| Compound | Space group | Case | Method | Remark | ²⁹Si isotropic hyperfine coupling constant [MHz] | ²⁹Si anisotropic hyperfine parameter b (with A∥ = a + 2b) [MHz] |
|---|---|---|---|---|---|---|
| 4H-SiC | - | silicon-vacancy pair (SiC–VC), 4H polytype, charge +1, spin 1/2, on the quasi-cubic site of C and the quasi-cubic site of C, about C1 symmetry, nucleus: Si with 4 Si at 2.16 to 2.21 Å, part of the defect, 3.5 Å from the atom with the most spin | PBEsol on HSE06 geometries | the isotropic part lacks core polarization | -4.88 | -5.42 |
| diamond cubic Si | Fd-3m | substitutional iron (FeSi), charge +1, spin 3/2, about Cs symmetry, nucleus: Si with 4 Si at 2.35 to 2.38 Å, 3.92 Å from the atom with the most spin | PBEsol on HSE06 geometries | not fully relaxed; another electronic state than HSE06's; may be spin-contaminated; not a gapped ground state in this method; sensitive to the k-mesh; the isotropic part lacks core polarization | -5.24 | -1.22 |
| low quartz (SiO2) | - | aluminum-nitrogen pair (AlSi–NO), charge +1, spin 1/2, about C1 symmetry, nucleus: Si with 4 O at 1.59 to 1.65 Å, 4.19 Å from the atom with the most spin | DD-PBE0 on HSE06 geometries | the isotropic part lacks core polarization | -4.03 | -0.56 |
| β-Si3N4 | - | aluminum-hydrogen pair (Al_Si–H_i), charge -1, spin 1/2, about Cs symmetry, nucleus: Si with 4 N at 1.70 to 1.75 Å, 3.0 Å from the atom with the most spin, mean of 2 alike | HSE06 | this charge is never the stable one; the isotropic part lacks core polarization | 1.26 | -0.63 |